DFT results

## GaHf2Ni4Zn (P-3m1)
DFT (r2SCAN) results
Fermi-level DOS including spin-orbit effects: 0.64 per eV per atom